First-principles data

| Compound | System | Method | Remark | Isotropic ¹⁴N hyperfine coupling a [MHz] | Axial ¹⁴N hyperfine coupling b (A∥ = a + 2b) [MHz] |
|---|---|---|---|---|---|
| beta-silicon nitride | H<sub>i</sub>-Si<sub>N</sub>, charge +1, spin 1/2, on the N site with 3 Si at a mean 1.74 Å, about Cs symmetry, nucleus: N with 3 Si at 1.68 to 1.73 Å, 3.12 Å from the atom with the most spin | r2SCAN on HSE06 geometries | this charge is never the stable one; in a test radical the isotropic part was over 25% off the all-electron value | 16.4 | 2.23 |